Computed values

SrVNiAs2 [I-4m2, no. 119], platinum substituting for nickel, 1 of 5 replaced by BLYP (remark: doubtful: it includes the strain energy of another functional's geometry) → substitution energy E_sub -0.19 eV
TaMo2CrN2 [P4mm, no. 99], carbon substituting for nitrogen (next to 4 Cr, 1 Mo and 1 Ta), 1 of 8 replaced by PBEsol+DMFT → largest long-lived d-shell local moment in the paramagnetic state 2.339 μB, largest instantaneous d-shell moment m_inst 2.841 μB